Computed values

Task: estimate the r2SCAN result for ordered Zr₀.₅Ti₀.₅As in P-6m2, #187.
Answer: number of 4d electrons per zirconium atom in filled states 3.1, barycentre of the filled part of the Zr 4d band referenced to the Fermi energy -3.04 eV, number of 3d electrons per titanium atom in filled states 2.9, barycentre of the filled part of the Ti 3d band referenced to the Fermi energy -2.50 eV, number of 4s electrons per arsenic atom in filled states 1.5 and barycentre of the filled part of the As 4s band referenced to the Fermi energy -11.69 eV

Task: estimate the r2SCAN result for Ca₃AgAu₆Ge₄ in Imm2, #44.
Answer: unscreened free-electron (Drude) plasma energy 3.66 eV, lowest unscreened intraband plasma energy over electric-field directions 2.85 eV, lowest plasmon energy 12.55 eV, quasi-static Q_LSPR (−ε1/ε2) at 633 nm 0.08, absorptance averaged over the solar spectrum in the opaque limit 43 % and T_lum (film thickness 10 nm) 24 %